Compound & Symmetry & Functional & Remark & Result \\
\hline
monoclinic Al1 N6 Sc5 & C2/m & MACE-MPA-0 (machine-learned potential) & - & VRH shear modulus G 151.9 GPa; E_VRH 367.0 GPa \\
MnFeCo6 & P4/mmm & PET-OMat-S (machine-learned potential) & - & VRH shear modulus G 82.73 GPa; E_VRH 191.1 GPa; elastic constant C11 147.4 GPa; elastic constant C12 62.60 GPa; elastic constant C13 63.72 GPa; elastic constant C33 156.6 GPa \\
trigonal Cd4 S3 Se1 & P3m1 & GGA-PBEsol & - & VRH shear modulus G 16.85 GPa; E_VRH 46.13 GPa; elastic constant C11 82.59 GPa; elastic constant C12 50.26 GPa; elastic constant C13 42.23 GPa \\
TaNbBi2 & Imm2 & PET-OMat-S (machine-learned potential) & - & VRH shear modulus G 36.66 GPa; E_VRH 99.01 GPa; Poisson's ratio (Hill) 0.350; vL (polycrystal) 3.598 km/s; transverse wave speed cT in a polycrystalline solid 1.727 km/s; Debye temperature derived from elastic moduli 202.2 K \\
rhombohedral C1 Nb2 Si1 & R3̄m & SevenNet-0 (machine-learned potential) & - & VRH shear modulus G 61.68 GPa; E_VRH 167.6 GPa; elastic constant C11 261.4 GPa; elastic constant C12 139.4 GPa; elastic constant C13 174.8 GPa; elastic constant C33 289.6 GPa \\
trigonal Ga1 In1 Sb2 & P3m1 & r2SCAN meta-GGA & doubtful & VRH shear modulus G 18.13 GPa; E_VRH 48.19 GPa; elastic constant C11 68.07 GPa; elastic constant C12 45.98 GPa; elastic constant C13 23.21 GPa; elastic constant C33 102.3 GPa \\
hexagonal Al1 In1 O3 & P6₃/mmc & MACE-MPA-0 (machine-learned potential) & - & VRH shear modulus G 87.56 GPa; E_VRH 225.8 GPa; elastic constant C11 271.9 GPa; elastic constant C12 138.7 GPa; elastic constant C13 122.2 GPa; elastic constant C33 300.4 GPa \\
orthorhombic As3 In3 P1 Tl1 & Amm2 & GFN1-xTB (tight binding) & - & VRH shear modulus G 18.40 GPa; E_VRH 49.38 GPa; Poisson's ratio (Hill) 0.342; vL (polycrystal) 3.603 km/s; transverse wave speed cT in a polycrystalline solid 1.766 km/s; Debye temperature derived from elastic moduli 193.7 K \\
orthorhombic Mo1 N2 Ti3 & Imm2 & PET-OMAD-S (machine-learned potential) & - & VRH shear modulus G 97.24 GPa; E_VRH 250.1 GPa \\
trigonal Ag2 Co5 Cu1 & P3m1 & MACE-MPA-0 (machine-learned potential) & - & VRH shear modulus G 53.49 GPa; E_VRH 142.5 GPa; elastic constant C11 252.4 GPa; elastic constant C12 132.3 GPa; elastic constant C13 72.33 GPa; elastic constant C33 226.1 GPa \\
monoclinic Co1 Ni3 Pt2 & Cm & EAM (force field) & - & VRH shear modulus G 59.93 GPa; E_VRH 163.5 GPa \\
GeSiO4 & Cmmm & GGA-PBEsol & - & VRH shear modulus G 167.0 GPa; E_VRH 413.3 GPa; Poisson's ratio (Hill) 0.238; vL (polycrystal) 9.580 km/s; transverse wave speed cT in a polycrystalline solid 5.620 km/s \\